r²SCAN+rVV10 gives a trigonal PtSe$_{2}$(0001)/orthorhombic Zn$_{2}$SnO$_{4}$(001) [spinel (100)] stack (remark: this method failed a lab check: work of separation) a work per unit area to separate the interface into two free surfaces of 0.42 J/m². r²SCAN+rVV10 gives a rhombohedral CuRhO$_{2}$(10-14)/cubic LaAlO$_{3}$(110) stack a work per unit area to separate the interface into two free surfaces of 2.02 J/m² and an interface dipole Δ of 1.05 eV. r²SCAN+rVV10 gives I4/mmm Ba2ZrO4(001) on I-42d SiO2(001) a work per unit area to separate the interface into two free surfaces of 1.23 J/m² and an interface dipole Δ of -2.61 eV. r²SCAN+rVV10 gives a tetragonal ZrS(001)/tetragonal NbAs(001) stack (remark: the work of separation and contact potential missed their lab checks) a work per unit area to separate the interface into two free surfaces of 1.51 J/m² and a contact potential difference of -0.99 eV. r²SCAN+rVV10 predicts that a bcc V(110)/SiO$_{2}$(110) (I-42d) stack (remark: this method failed a lab check: work of separation) has a work per unit area to separate the interface into two free surfaces of 1.53 J/m². r²SCAN+rVV10 predicts that an orthorhombic Ag$_{3}$Sn(100)/monoclinic ZnSiO$_{3}$(100) stack (remark: this method failed a lab check: work of separation) has a work per unit area to separate the interface into two free surfaces of 0.76 J/m². r²SCAN+rVV10 predicts that a cubic Cu$_{3}$VS$_{4}$(100)/orthorhombic Bi$_{2}$SiO$_{5}$(100) stack has a work per unit area to separate the interface into two free surfaces of 0.55 J/m² and an interface dipole Δ of 1.61 eV. r²SCAN+rVV10 predicts that an orthorhombic MgSiN$_{2}$(010)/cubic C(110) stack has a work per unit area to separate the interface into two free surfaces of 1.97 J/m² and an interface dipole Δ of -1.25 eV. r²SCAN+rVV10 gives a cubic ZnAl$_{2}$O$_{4}$(111)/layered LiNbO$_{2}$(0001) stack a work per unit area to separate the interface into two free surfaces of 2.80 J/m² and an interface dipole Δ of 4.08 eV. r²SCAN+rVV10 gives a zinc-blende AlSb(110)/trigonal GeO$_{2}$(10-11) stack a work per unit area to separate the interface into two free surfaces of 1.05 J/m² and an interface dipole Δ of -0.32 eV. r²SCAN+rVV10 predicts that a trigonal GeO$_{2}$(10-11)/sillenite Bi$_{12}$GeO$_{20}$(100) stack has a work per unit area to separate the interface into two free surfaces of 1.11 J/m² and an interface dipole Δ of 1.03 eV. r²SCAN+rVV10 predicts that Pm-3m K3AuO(100) on I41/a CaWO4(001) has a work per unit area to separate the interface into two free surfaces of 1.24 J/m², a shortest film–substrate distance of 2.25 Å and an interface dipole Δ of -2.64 eV. r²SCAN+rVV10 gives a trigonal GeO$_{2}$(10-11)/orthorhombic Sc$_{2}$Te$_{3}$(001) stack a work per unit area to separate the interface into two free surfaces of 0.86 J/m² and an interface dipole Δ of 0.34 eV. r²SCAN+rVV10 predicts that an orthorhombic RuAs$_{2}$(001)/hexagonal SrTa$_{4}$O$_{11}$(10-12) stack has a work per unit area to separate the interface into two free surfaces of 1.15 J/m² and an interface dipole Δ of 0.33 eV. r²SCAN+rVV10 gives a monoclinic Lu$_{2}$WO$_{6}$(001)/zinc-blende AlSb(110) stack a work per unit area to separate the interface into two free surfaces of 1.00 J/m². r²SCAN+rVV10 predicts that Rh(111) on LiTaO$_{3}$(11−20) (lithium niobate structure) (remark: this method failed a lab check: a work of adhesion's change between two substrates) has a reversible work per unit area to separate the interface into two free surfaces of 1.19 J/m², a metal–substrate work of adhesion W$_{a}$ (not exceeding 2σ_metal) of 1.19 J/m² and a contact angle of 124 degrees. r²SCAN+rVV10 predicts that a rhombohedral Ca$_{2}$AsI(0001)/monoclinic CaGa$_{4}$O$_{7}$(20-1) stack has a work per unit area to separate the interface into two free surfaces of 0.28 J/m², a shortest film–substrate distance of 2.87 Å and an interface dipole Δ of -1.24 eV. r²SCAN+rVV10 gives a pyrite-type PdAs$_{2}$(110)/orthorhombic CoGe$_{2}$(110) stack a work per unit area to separate the interface into two free surfaces of 2.32 J/m² and a contact potential difference of 0.20 eV. r²SCAN+rVV10 predicts that a tetragonal NbAs(001)/hexagonal TaSi$_{2}$(0001) stack (remark: the work of separation and contact potential missed their lab checks) has a work per unit area to separate the interface into two free surfaces of 2.82 J/m² and a contact potential difference of 0.19 eV. r²SCAN+rVV10 predicts that a cubic SiC$_{2}$N$_{4}$(100)/cubic SrS(100) stack has a work per unit area to separate the interface into two free surfaces of 0.35 J/m². r²SCAN+rVV10 predicts that Ir(111) on Si$_{3}$N$_{4}$(10−10) (α-silicon nitride structure) (remark: this method failed its lab check) has a reversible work per unit area to separate the interface into two free surfaces of 2.21 J/m², a metal–substrate work of adhesion W$_{a}$ (not exceeding 2σ_metal) of 2.21 J/m² and a contact angle of 104 degrees. r²SCAN+rVV10 predicts that Cu(001) on SiO$_{2}$(111) (α-cristobalite structure) (remark: this method failed a lab check: a work of adhesion's change between two substrates) has a reversible work per unit area to separate the interface into two free surfaces of 0.31 J/m², a metal–substrate work of adhesion W$_{a}$ (not exceeding 2σ_metal) of 0.31 J/m² and a contact angle of 148 degrees. In the lab, Cu on SiO2 shows a work of adhesion of 0.474 J/m² (1423 K, liquid metal, no Ti added, contact angle). r²SCAN+rVV10 gives I-42d SiO2(101) on Fm-3m CaF2(111) a work per unit area to separate the interface into two free surfaces of 0.60 J/m² and an interface dipole Δ of 0.59 eV. r²SCAN+rVV10 gives P63/mmc Hf(0001) on P3221 SiO2(10-10) (remark: this method failed a lab check: work of separation) a work per unit area to separate the interface into two free surfaces of 3.02 J/m².